Simulation summary

Q: What does DD-PBE0 + transition-state theory with r²SCAN prefactors give for O-site vacancy in a low-density amorphous InGaZnO4 model (5.53 g/cm³) (168-atom supercell, sample 1) (remark: a learned potential made the glass; not checked against measurements)?
A: The Ea of defect diffusion in charge state +2, 100–400 °C is 1.46 eV and the log10 of the diffusion prefactor in cm²/s (charge +2, 100 to 400 °C) is -1.6.